According to LDA, a neutral H interstitial in Mg3Sc4Ru (space group P4/mmm) (32-atom cell) has a N(E) within ~0.4 eV of E_F of 0.876 states/eV per atom.
According to vdW-DF2, Fe₂Mn (space group P3̄m1, no. 164) has a N(E) within ~0.4 eV of E_F of 1.157 states/eV per atom, a spin polarization P close to the Fermi level of 43.58 % and a highest spin magnetic moment among all atomic sites of 2.027 Bohr magnetons.
According to r2SCAN, a neutral Sr-on-Sc antisite (Sr(Sc)) in Sr₂ScZrO₆ (space group P2₁/c, no. 14) (simulation box of 40 atoms) has a N(E) within ~0.4 eV of E_F of 0.837 states/eV per atom.
According to MS-PBEl, Ge6Si5C (space group Pm) has a N(E) within ~0.4 eV of E_F of 0.052 states/eV per atom.